Crystal & Case & Functional & Remark & ⁶⁹Ga quadrupolar coupling constant CQ [MHz] & Voronoi atomic spin population ρ [electrons] \\
\hline
GaN & Sc–vacancy complex (ScGa–VN), charge -1, spin 1, about Cs symmetry, nucleus: Ga with 4 N at 1.92 to 1.95 Å, 5.42 Å from the atom with the most spin, mean of 2 alike & r²SCAN on HSE06 geometries & the ground state is unsure & -5.41 & 0.011 \\
β-Ga2O3 & Li–Li complex (LiGa–LiGa), charge -1, spin 1/2, on the Ga site with 4 O at a mean 1.84 Å and the Ga site with 4 O at a mean 1.84 Å, about C2 symmetry, nucleus: Ga with 4 O at 1.83 to 1.86 Å, 1.84 Å from the atom with the most spin, mean of 2 alike & DD-PBE0 on HSE06 geometries & - & -15.1 & -0.004 \\